| Formula | Space group | System | Method | Remark | Result |
|---|---|---|---|---|---|
| ordered Ga₀.₅Al₀.₅PO₄ | C2 | - | DFT (r2SCAN) | signs depend on the cell's orientation | electro-optical coefficient r61 0.58 pm/V; electro-optical coefficient r32 -0.57 pm/V; electro-optical coefficient r63 0.50 pm/V; electro-optical coefficient r12 0.36 pm/V; electro-optical coefficient r41 0.34 pm/V; electro-optical coefficient r43 -0.16 pm/V |
| MgAgAs-type LuPtSb | - | T = 600 K | DFT (r2SCAN) | - | wavenumber below which modes carry 50% of the heat in a polycrystal with 100 nm grains 65 cm^-1; wavenumber below which modes carry 90% of the heat in a polycrystal with 100 nm grains 128 cm^-1 |
| LaNi₄Si | Cmmm | - | DFT (r2SCAN) | - | √⟨u²⟩ per Cartesian component for La at 298 K 0.079 Å; √⟨u²⟩ per Cartesian component for Ni at 298 K 0.081 Å; √⟨u²⟩ per Cartesian component for Si at 298 K 0.074 Å |
| CaGe(BO₃)₂ | R3̄ | - | DFT (r2SCAN) | without LO-TO splitting | maximum zone-center phonon frequency (no LO-TO splitting) 1246 cm^-1 |